{"compound": "In2Rh (111) surface", "space_group": "Fddd, No. 70", "method": "DFT-r2SCAN", "vacuum work function [eV]": 4.21}
{"compound": "Ir2RuSrB2 (010) surface", "space_group": "Cmmm, No. 65", "system": "another cut", "method": "DFT-r2SCAN", "E_surf [J/m2]": 2.22}
{"compound": "PuAs", "space_group": "Fm-3m", "method": "DFT-r2SCAN", "enthalpy of formation [eV/atom]": -1.41}
{"compound": "GaK3O3", "space_group": "C2/m, No. 12", "system": "interstitial H", "method": "r2SCAN, against HSE06's band edges", "deepest defect energy level (above the VBM or below the CBM, whichever is closer) [eV]": 1.12, "interstitial hydrogen donor depth EC − ED [eV]": 1.12, "defect acceptor level above the valence band edge [eV]": 3.21}
{"compound": "TiLaNaO4", "space_group": "P4/nmm, No. 129", "method": "DFT-r2SCAN", "magnetization M [μ_B/atom]": 0.00}
{"compound": "Th4LiSb2Te3 (0001) surface", "space_group": "P-3m1, No. 164", "system": "another cut", "method": "r2SCAN+rVV10", "E_surf [J/m2]": 0.55}
{"compound": "SnO2", "space_group": "P-3m1, No. 164", "method": "DFT-HSE06", "theoretical bandgap [eV]": 3.40, "experimental value": "SnO2 (P42/mnm): band gap 3.6 eV (bulk)"}
{"compound": "NdRuSi2", "space_group": "P21/m", "method": "DFT-r2SCAN", "remark": "4f moments left out", "magnetization M [μ_B/atom]": 0.00}
{"compound": "Zr5Hg2N4 (0001) surface", "space_group": "R-3m, No. 166", "method": "DFT-r2SCAN", "vacuum work function [eV]": 4.35}
{"compound": "HgCl2 (210) surface", "space_group": "Pnma, No. 62", "method": "r2SCAN+rVV10", "IE (semilocal DFT) [eV]": 7.96, "semilocal electron affinity χ = E_vac − EC [eV]": 4.67}
{"compound": "La2AsTe", "space_group": "P4/mmm, No. 123", "method": "DFT-PBE", "volume per atom [Å³ per atom]": 31.9}
{"compound": "Ni2LaSi2", "space_group": "I4/mmm, No. 139", "method": "DFT-r2SCAN", "enthalpy of formation [eV/atom]": -0.78}
{"compound": "Ga4V", "space_group": "Im-3m, No. 229", "method": "DFT-r2SCAN", "calculated density [g/cc]": 5.77, "cohesive energy Ec [eV/atom]": 3.30, "DOS(EF) [per eV per atom]": 0.34}
{"compound": "V3B2", "space_group": "P4/mbm, No. 127", "method": "DFT-r2SCAN", "area-weighted mean surface energy from the Wulff construction [J/m2]": 3.73, "largest {hkl} Wulff area fraction [%]": 38, "ECS flatness": 1.06, "elongation of the Wulff polyhedron": 1, "sphericity of the equilibrium crystal shape": 0.96, "energy of formation for a particle 5 nanometres in size [eV/atom]": -0.512}
{"compound": "ScPtZn", "space_group": "Pnma", "method": "DFT-r2SCAN", "magnetization M [μ_B/atom]": 0.00}
{"compound": "RbI3", "space_group": "Pnma, No. 62", "system": "interstitial H", "method": "r2SCAN+rVV10, against HSE06's band edges", "donor ionisation energy (EC − ED) [eV]": 1.46, "interstitial hydrogen acceptor energy EA − EV [eV]": 1.48, "deepest defect energy level (above the VBM or below the CBM, whichever is closer) [eV]": 1.12}
{"compound": "Ta2B (001) surface", "space_group": "I4/mcm, No. 140", "method": "DFT-r2SCAN", "E_surf [J/m2]": 3.02}
{"compound": "1 × 10¹⁶ cm⁻³ doped, 0.5 µm thick InP layer", "method": "diode avalanche simulation with ionisation coefficients from HSE06-matched PBE bands and PBE phonons", "breakdown voltage [V]": 26.3}
{"compound": "AlN: AlN with 3 H added, in charge state +1, structure d13520", "method": "PBEsol", "energy difference ΔE with respect to the starting configuration [eV]": -1.21}
{"compound": "Nd2PO2Cl", "space_group": "P21/m, No. 11", "method": "DFT-HSE06", "remark": "4f levels left out", "theoretical min. direct gap [eV]": 0.70}
{"compound": "SmSc(BO3)2", "space_group": "R-3", "method": "DFT-HSE06", "remark": "4f levels left out", "theoretical min. direct gap [eV]": 6.56}
{"compound": "Pd2RbP2 (103) surface", "space_group": "I4/mmm, No. 139", "method": "DFT-PBE", "remark": "perhaps lowered by a distortion", "E_surf [J/m2]": 0.38}
{"compound": "threefold F beside Ti in polar HfO2 at Δμ(O) = −4.5 eV", "method": "DFT-HSE06", "trap depth of the first electron [eV]": 2.86, "ionic relaxation energy for the first excess electron [eV]": 1.00, "binding energy Eb [eV]": 0.0881}
{"compound": "Al9Ac2Ba4H", "space_group": "C2, No. 5", "system": "no spin", "method": "DFT-r2SCAN", "calculated density [g/cc]": 4.82, "cohesive energy Ec [eV/atom]": 3.47, "DOS(EF) [per eV per atom]": 0.331}